Computed values

Task: estimate the DFT (PBEsol) result for a neutral Pt-on-Y antisite in YPtAuIn [F-43m] (32-atom cell).
Answer: density of states within about 0.4 eV of the Fermi energy 0.442 states/eV per atom

Q: What does DFT (PBEsol) give for triclinic Cu5Ga6ScSi [#1] (pair in the far arrangement)?
A: The density of states within about 0.4 eV of the Fermi energy is 0.271 states/eV per atom.

Task: estimate the DFT (PBEsol) result for a neutral Al-on-Ir antisite in Ir2RhAl3 [P4/mmm] (24-atom cell, from the pure elements).
Answer: formation energy 2.43 eV

Q: What does HSE03 give for NiPt3TiSi3 [Cmm2]?
A: The calculated energy gap is 0.00 eV.

Task: estimate the PET-OMat-S (machine-learned potential) result for monoclinic Al3InLa4Se8 [#8].
Answer: GH 31.44 GPa, Hill Young's modulus EH 79.27 GPa, highest phonon frequency at q = 0 for the cell used in the calculation 313.9 cm⁻¹, E_mix (ref. LaInSe2 and LaAlSe2, both Pmc21) 2.975 meV atom⁻¹, Poisson's ratio (Voigt–Reuss–Hill average) 0.261 and polycrystalline longitudinal elastic wave velocity vl 4.160 km s⁻¹

Task: estimate the DFT (PBEsol) result for a neutral He interstitial in EuCd11 [I41/amd] (24-atom cell).
Answer: largest atomic shift in the host crystal 0.605 angstrom

Q: What does rVV10 give for Sb substituting for Te (site 3 of 3) in ZrMoSeTe3 [P3m1] (1 in 12)?
A: The energy of substitution is 1.14 eV.

Task: estimate the DFT (PBEsol) result for the (110) surface of orthorhombic In2SrY3 [#26] (4.7-Å-thick slab).
Answer: vacuum work function 3.25 eV

Q: What does HSE06 hybrid DFT give for a neutral fluorine interstitial defect (F_i) in monoclinic Ge2InNaO6 [#15] (40-atom simulation cell, with respect to the elemental phases)?
A: The formation energy is 0.24 eV.

Q: What does v2-sregTM give for hexagonal As2CuHf6 [#189]?
A: The density of states within about 0.2 eV of the Fermi energy is 0.694 states/eV per atom.

Task: estimate the vdW-DF result for cubic Ba2MnS6Sr [#225].
Answer: net spin moment 0.33 μB per atom

Task: estimate the HSE12s+SOC result for the (11-20) surface of trigonal Cu2LaSi2Y [#164] (6.2-Å-thick slab).
Answer: calculated energy gap 0.00 eV

Task: estimate the DFT (PBEsol) result for a neutral F interstitial in GaAl6P6As [R3m] (42-atom cell).
Answer: calculated widest band gap in the vicinity of the Fermi level 1.249 eV and calculated highest occupied to lowest unoccupied eigenvalue gap 0.000 eV

Q: What does DFT-LDA give for Sr substituting for Ba (14-fold site) in Ba5Ga5Sn [P-6m2] (1 in 15)?
A: The density of states within about 0.4 eV of the Fermi energy is 0.417 states/eV per atom.

Q: What does DD-RSH-CAM give for rhombohedral Ga2LaO6Y [#155]?
A: The calculated energy gap is 6.98 eV.

Q: What does DFT (PBEsol) give for a neutral oxygen interstitial defect (O_i) in hexagonal In5Sr [#191] (cell size N_atoms = 36) (remark: doubtful)?
A: The density of states within about 0.4 eV of the Fermi energy is 0.485 states/eV per atom.

Task: estimate the PET-OMat-S (machine-learned potential) result for Al7SiP6As2 [Imm2] (far pair).
Answer: defect–defect interaction energy (negative if attractive) 0.602 eV

Q: What does HSE06 hybrid DFT give for tetragonal Al2Ni2Y [#139]?
A: The density of states within about 0.2 eV of the Fermi energy is 0.508 states/eV per atom.

Q: What does HSE12s give for orthorhombic perovskite zinc metagermanate?
A: The calculated energy gap is 4.51 eV.

Q: What does DFT (PBEsol) give for Si substituting for Al (site 4 of 4) in Ta2NbAl9 [I4/mmm] (1 in 36)?
A: The density of states within about 0.4 eV of the Fermi energy is 0.196 states/eV per atom.

Q: What does mBEEF give for gold substituting for molybdenum (Au_Mo) (11-fold site) in monoclinic Al8Mo3 [#12] (11.1% Au-doped)?
A: The density of states within about 0.4 eV of the Fermi energy is 0.265 states/eV per atom.

Task: estimate the DFT (PBEsol) result for a neutral Al-on-Ge antisite (site 2 of 5) in Zr4AlGe7 [C2] (48-atom cell, from the pure elements) (remark: doubtful: it relaxed to a cell whose proportions differ from the given one's by over 8%).
Answer: formation energy 0.06 eV

Q: What does DFT-LDA give for bismuth substituting for selenium (Bi_Se) in zincblende beryllium selenide [#216] (1/27 substitution) (remark: doubtful)?
A: The net μ_spin per cell is 0.250 μB and the maximum atom-resolved spin moment is 0.049 μB.

Task: estimate the optB88-vdW result for the (11-20) surface of CsLuTe2 [P63/mmc] (11.0 Å film) (remark: doubtful: it includes the strain energy of another functional's geometry).
Answer: γ_surf 0.50 J/m²

Task: estimate the HSE06 hybrid DFT result for silicon substituting for indium (Si_In) (site 4 of 4) in monoclinic In4N5Sc [#8] (1/12 substitution).
Answer: energy of substitution -1.98 eV

Task: estimate the r2SCAN meta-GGA result for the (110) surface of LaPtGeSi [P21/m] (9.0 Å film).
Answer: density of states within about 0.2 eV of the Fermi energy 0.497 states/eV per atom

Q: What does PET-OMAD-S (machine-learned potential) give for the (11-20) surface of hexagonal AlMg2Pt [#194] (10.9-Å-thick slab)?
A: The γ_surf is 1.24 J/m².

Q: What does HSE06 hybrid DFT give for a neutral Na vacancy in KNaPdS2 [Cmc21] (50-atom cell)?
A: The calculated widest band gap in the vicinity of the Fermi level is 2.034 eV, the calculated highest occupied to lowest unoccupied eigenvalue gap is 0.000 eV, the net μ_spin per cell is 1 μB and the maximum atom-resolved spin moment is 0.172 μB.

Q: What does DFT (PBEsol) give for scheelite samarium orthovanadate?
A: The density of states within about 0.4 eV of the Fermi energy is 1.063 states/eV per atom, the spin polarization ratio near the Fermi energy is 99.98 % and the maximum atom-resolved spin moment is 4.945 μB.

Q: What does HSE06 hybrid DFT give for the (100) surface of Mg2AgAlSe4 [I-42m] (5.9 Å film)?
A: The calculated energy gap is 2.23 eV.

Task: estimate the r2SCAN meta-GGA result for a neutral vacant oxygen site (Va_O) (site 4 of 4) in monoclinic BHO4Zn2 [#4] (32-atom simulation cell, with respect to the elemental phases).
Answer: formation energy 5.33 eV

Task: estimate the r2SCAN meta-GGA result for tetragonal NiPdTl12 [#139].
Answer: V/N 27.3 Å³ per atom